Simulation summary

Compound  Space group  Case  Functional  Remark  Result
O vacancy near the interface of a SiO₂ layer on the polar faces of Al₀.₂₅Ga₀.₇₅N  -  5.6 Å into the a-SiO₂ layer from interface 1 with the (0001) metal face of Al₀.₂₅Ga₀.₇₅N, bonded to 2 Si  HISS  one site in one model; not converged with the cell's size; the same calculation in HSE06 missed its lab check  disproportionation energy U_eff for 2 D^q → D^(q+1) + D^(q−1), q = +1 -0.04 eV
the aqueous equilibrium [Fe(C4H5O6)(H2O)4]⁺ ⇌ [Fe(C4H4O6)(H2O)3] + H2O + H⁺  -  ligand, in any protonation state: L-tartrate  r2SCAN-D4/SMD//B3LYP-D4 with 12 explicit outer waters  the same calculation in ωB97M-V/SMD missed its lab check; the method's mean absolute error on like measurements is 2.6 log units  −log₁₀ K_a (T = 25 °C) -0.1
hydroxylated anatase TiO2(001), with 4.7 terminal OH per nm²  -  Cl atom (bonded to 2 F, and to O of the surface) of intact adsorbed ClF3, coverage 0.78 per nm²  r2SCAN on r2SCAN+rVV10 geometries  the real surface's full reconstruction is left out; partly dissociated, with a bond stretched by over 18%; less sure, as electrons probably drifted into a level that the hole pulls down  Bader charge of Cl with the core hole (hole charge included) 1.04 e; change in adsorbate Bader electron population from the ground state to the core-hole state (overestimates electron transfer) 0.80
gas-phase dissociation LaEt2(NH2) → LaEt2 + NH2  -  -  r2SCAN-D4//ωB97X-D3(BJ)  not checked against measurements  bond dissociation energy at 0 K 3.86 eV
the product complex of the gas-phase ligand exchange PtF6 + TiCl4 → PtClF5 + TiCl3F  -  triplet  ωB97X-D3(BJ)  -  platinum–fluorine distance for the bond that the reaction cleaves 3.65 angstrom; Mayer bond order of the Pt–F bond broken in the reaction 0.00; titanium–chlorine distance for the bond that the reaction cleaves 3.95 angstrom; Mayer bond order of the Ti–Cl bond broken in the reaction 0.00; d(Pt–Cl) for the bond formed by the reaction 2.22 angstrom; bond order (Mayer) of the Pt–Cl bond formed on going from reactants to products 0.94
ScAl  Pm-3m  free-standing 0.24 nm thick (110) film, 1 atomic layer, 300 K, current along [001]  r2SCAN  not checked against measurements; the relaxation wasn't fully converged; magnetic here, unlike the bulk, perhaps spuriously  ballistic-limit G/W 4.01 G₀/nm; ballistic electrical conductance divided by cross-section area 1.30 ×10¹⁵ S/m²; ballistic conductance per unit area relative to bulk 3.44; ratio of electrical conductivity to that of the bulk for a common constant relaxation time 3.80; majority-spin ballistic conductance fraction G_maj/(G_maj + G_min) 38 %
layered hexagonal (held flat) ZnO with Li on 4.17% of the cation sites and Al on 4.17% of the cation sites  -  stress-free, one quasi-random Zn44Li2Al2O48 cell  r2SCAN+rVV10  -  average Bader charge of Zn 1.31 e; average Bader charge of Li 0.90 e; average Bader charge of Al 2.58 e; average Bader charge of O -1.35 e
bare GaP(110)  -  etch step *GaF2 + HF(g) → *GaF2-F + H (on 1 P), where F is shared with Ga (HF splitting its H-F bond; once the site has reacted with 2 HF), 1.25 nm² cell  rev-vdW-DF2//r2SCAN+rVV10  not checked against measurements  initial-state adsorption energy E_ads (negative values indicate binding) -0.72 eV; reaction energy from the separated reactants to the product -0.80 eV
Hf-substituted GaN (P63mc, Ga-site dopant fraction 6.25%, dopant concentration 2.7×10²¹ cm⁻³)  -  periodic neutral impurities, r2SCAN lattice of the undoped host, spin-orbit coupling neglected  LAK on r2SCAN geometries  not checked against measurements  spectral weight of the unfolded band at the Fermi surface 54 %; Hf band character at E_F 19 %; site-projected band weight at the Fermi surface (replaced atom, before doping) 2.3 %
Si–O bond cleavage in SiF₃-OSiH₃ (a cluster model of SiO₂) by H₃PO₄ in aqueous solution  -  6 additional explicit water molecules, 1 M etchant, associative mechanism  r2SCAN-D4/SMD//B3LYP-D4  this method missed its lab check  Gibbs free energy of the reactant complex relative to the separated reactants at 25 °C 30.5 kJ mol⁻¹; free energy of the Si–O bond-forming transition state TS1 relative to the isolated reactants at 25 °C 37.7 kJ mol⁻¹; relative free energy ΔG of the adduct IM1 at 25 °C (separated reactants taken as zero) 5.2 kJ mol⁻¹; G(TS2) − ΣG(isolated reactants) for the Si–O bond-forming step at 25 °C 23.0 kJ mol⁻¹; free energy of intermediate 2 (an adduct) with respect to the isolated reactants at 25 °C -1.4 kJ mol⁻¹; Gibbs free energy of TS3 (3 H transfers) relative to the separated reactants at 25 °C 9.6 kJ mol⁻¹
the reaction Hf(HCl)(NH)Cl2* → Hf(NH)Cl2* + HCl* on Hf/N-terminated HfN(100)  -  -  harmonic transition-state theory on rev-vdW-DF2  this method missed its lab check on barriers; freeing the products takes more than this barrier; a reactant or product has no intact minimum; further bonds break past the saddle  log10 of the rate constant of the forward reaction in s⁻¹ at 200 °C 11.1; log10 of the rate constant of the forward reaction in s⁻¹ at 300 °C 11.4; log10 of the rate constant of the forward reaction in s⁻¹ at 400 °C 11.6
scandium-doped HfO₂ in the polar Pca2_1 phase, Sc on 6.25% of cation sites with compensating V_O on 1.56% of O sites  -  ε = -1% (biaxial), (111) film, Hf₃₀Sc₂O₆₃ SQS supercell, uniform P reversal along the tetragonal-mediated path  HSE06 on r2SCAN+rVV10 geometries  -  calculated bandgap (at the transition state) 5.62 eV